| Formula | Symmetry | Theory | Result |
|---|---|---|---|
| AgMg3Zn8 | R3m | r2SCAN | unscreened plasma energy of free electrons 5.94 eV; lowest plasmon 11.82 eV; plasmonic quality −ε1/ε2 at 633 nm 0.53; sunlight absorbed by an opaque piece 25 %; daylight through a 10 nm film 10 %; width of hyperbolic range 0.00 eV |
| Cu3IrSc4 | R-3m | r2SCAN | interband ε2 (3 eV) 7.7; interband ε2 (5 eV) 11 |
| B2CaPd5 | Immm | r2SCAN | mean interband ε2 from 800 to 2500 nm 30 |
| AgCrSrTe3 | P21/m | HSE06 | calculated least direct gap 0.48 eV |
| Sr5V3O12Br | P63/m | r2SCAN | bulk over shear modulus 1.86; longitudinal sound speed 4.74 km/s; transverse sound speed 2.65 km/s; mean sound speed 2.95 km/s; Debye temperature 348 K; minimum lattice thermal conductivity 0.88 W/(m K) |
| CuLiO4Sb | Imma | r2SCAN | nearest neighbours (Cu–O) 1.98 Å; nearest neighbours (Sb–O) 1.98 Å; nearest neighbours (Li–O) 2.02 Å |
| Bi2K2S3Se | P1 | r²SCAN+rVV10 shifted to the HSE06 gap | calculated onset above band gap 0.19 eV; onset of direct absorption at 10 per μm 2.45 eV; direct absorption at 589 nm 1.5 per μm; efficiency of an ideal solar cell 0.5 μm thick by direct absorption 18.4 % |
| K2Np2S5 | Cmce | r2SCAN | volume 25 Å³/atom |